First-principles data

Formula; Space group; System; Theory; Remark; Conduction-band effective mass [m_0]
K5CuSb2; R-3m; (0001) biaxial strain, ε∥ = +2.4%, ε⊥ = 0; PBEsol; -; 0.18
Pb3ZrTi2O9; Cmmm; -; r2SCAN; doubtful; 0.75
Ga5AlN6; Cm; -; PBE; -; 0.18
ZrSiC2; P63mc; -; r2SCAN; -; 0.50
KBaTiBiO6; F-43m; at 12 GPa; GLLB-SC; -; 0.41
cubic perovskite lead metastannate; Pm-3m; -; revPBE; -; 0.23
As2Si3O9; P63/m; -; PBE+D3(BJ); -; 1.61
SnC2O6; C222; -; PBE+D3; -; 0.62